{"formula": "the reaction Al(C2H5)2Cl* → Al(C2H5)2* + Cl* on Al/Sc-terminated Al3Sc(111)", "xc": "r2SCAN+rVV10//rev-vdW-DF2", "remark": "the same calculation in rev-vdW-DF2 missed its lab check; no saddle was found on the path", "Ea along the proposed path (from the adsorbed reactant) [eV]": 0.09, "Ea,app along the proposed path (gas-phase reactant as reference) [eV]": -1.66}
{"formula": "gas-phase reaction MoCl5 + Si(OH)(OSiH3)3 → Mo(OSi(OSiH3)3)Cl4 + HCl", "case": "second reactant: a molecular model of a lone silanol; surface modeled: silica", "xc": "ωB97M-V//ωB97X-D3(BJ)", "remark": "not checked against measurements", "enthalpy of activation at 298 K (doublet pathway, from separated reactants) [kJ/mol]": -5.2}
{"formula": "aqueous conversion of [Zn(SO4)2(H2O)4]²⁻ (octahedral, singlet, ligand bound by 2 sulfuryl O) to [Zn(SO4)2(H2O)3]²⁻ (square pyramidal, singlet, ligand bound by 2 sulfuryl O)", "case": "balanced by liquid water; ligand, in any protonation state: sulfate", "xc": "r2SCAN-D4/SMD//B3LYP-D4 with no outer waters", "remark": "not checked against measurements", "standard free energy change ΔG° at 25 °C [kJ/mol]": 6.2}
{"formula": "sixfold-coordinated site on ScF3(100)", "case": "reaction ScCl* + F* + SiCl4(g) → ScCl2* + SiFCl3(g) at a top Sc atom (originally bonded to 6 F), 1.62 nm² cell", "xc": "HSE06-D3(BJ)//r2SCAN+rVV10", "remark": "not checked against measurements", "reaction energy of the ligand's uptake [eV]": -0.36}
{"formula": "a-In–Ga–Zn–O with cation ratio In:Ga:Zn = 4:2:3", "case": "O atom (bonded to 1 In and 2 Ga; 3.71 Å from the defect) at interstitial H (charge -1; as a hydroxyl; nearest metals Zn at 2.3 Å, Ga at 2.5 Å, Zn at 2.6 Å, In at 2.8 Å and Zn at 2.9 Å)", "xc": "HSE06 on r2SCAN geometries", "remark": "such values missed their lab check; a learned potential made the glass; it may ionize in a larger cell; metals trap two of the electrons, and in HSE06 such forms are almost never as stable as charge +1; includes a lasting rearrangement of the glass", "¹⁷O NMR quadrupolar coupling parameter C_Q [MHz]": 4.80}
{"formula": "monoclinic HfO2", "case": "Ir_{Hf} defect, net spin 1 μB at charge 0 and 0 μB at charge -1", "xc": "HISS", "remark": "this method missed its lab check", "(0/−1) acceptor level above the valence band [eV]": 3.11, "(0/−1) acceptor level below the conduction band [eV]": 3.47}
{"formula": "a stack of amorphous Al2O3 on amorphous InGa3Zn2O8", "case": "interface 2", "xc": "HISS", "remark": "one small model of the interface; the same calculation in HSE06 missed its lab check", "EV(a-InGa3Zn2O8) − EV(a-Al2O3) [eV]": -0.34, "conduction band offset (CBO) of amorphous Al2O3 relative to amorphous InGa3Zn2O8, positive if the Al2O3 CBM is higher [eV]": 3.03}
{"formula": "zinc-blende InP", "case": "Ta_{In} defect, neutral, 2 unpaired electrons, 1e20 defects/cm³", "xc": "HSE06 (partly with r2SCAN force constants) + T-matrix and Boltzmann transport", "remark": "the same calculation in r2SCAN missed its lab check; leaves out scattering by the defect's spin or reorientation; from a small supercell, whose images affect the defect strongly", "avg. phonon-defect relaxation rate 1/τ_def (f = 0.5 THz) [ns⁻¹]": 0.027, "avg. phonon-defect relaxation rate 1/τ_def (f = 1 THz) [ns⁻¹]": 0.49, "avg. phonon-defect relaxation rate 1/τ_def (f = 1.5 THz) [ns⁻¹]": 3.3, "avg. phonon-defect relaxation rate 1/τ_def (f = 2 THz) [ns⁻¹]": 13, "avg. phonon-defect relaxation rate 1/τ_def (f = 3 THz) [ns⁻¹]": 14}
{"formula": "amorphous InGaZnO4", "case": "O atom (of a hydroxyl; neighbours Ga at 1.96 Å (which has 5 O), Zn at 2.12 Å (4 O), In at 2.40 Å (5 O); H at 0.996 Å; 1.0 Å from the defect) at interstitial H (charge +1; as a hydroxyl; nearest metals Ga at 2.5 Å, Zn at 2.6 Å, Zn at 2.7 Å, In at 2.7 Å and Zn at 3.1 Å)", "xc": "HSE06 on r2SCAN geometries", "remark": "such values missed their lab check; a learned potential made the glass; the sign means little, as η is near 1", "¹⁷O NMR quadrupolar coupling parameter C_Q [MHz]": 4.79, "ηQ": 0.91}
{"formula": "bare W(110) versus amorphous Si3N4 with 4.3 NH2 and 4.3 NH per nm²", "case": "initial uptake of Mo(CO)6 after the inhibitor 1,2,4-triazole (100 Pa; a layer with a one-molecule gap in each cell wherever it stays), precursor at 10 Pa", "xc": "transition-state theory on optB88-vdW//r2SCAN+rVV10 (no better than guessing on published processes)", "remark": "r2SCAN+rVV10 missed its lab check on sticking probabilities; first steps on ideal surfaces, not a film's selectivity; one patch of a glass that a learned potential made; the slab has a lower form; this approach missed its lab check on selectivity; uptake on W(110) may be too high", "log10 of the W(110)/Si3N4 uptake rate ratio at 150 °C": 10.4, "log10 of the W(110)/Si3N4 uptake rate ratio at 250 °C": 9.2, "log10 of the W(110)/Si3N4 uptake rate ratio at 350 °C": 8.0}
{"formula": "PrAlO3", "sg": "R-3c", "xc": "DD-PBE0 on r2SCAN+rVV10 geometries", "remark": "4f levels left out", "calculated bandgap [eV]": 5.75}
{"formula": "O vacancy–NH complex near the amorphous SiO2/amorphous InGaZnO4 interface (model 2)", "case": "2.3 Å into the amorphous InGaZnO4 from interface 1", "xc": "r2SCAN", "remark": "one site in one model; the passivant doesn't stay bonded at the defect; includes a wider rearrangement of the stack; not checked against measurements", "dissociation energy into the defect plus a free NH radical (positive if bound), charge +1 conserved [eV]": 4.22}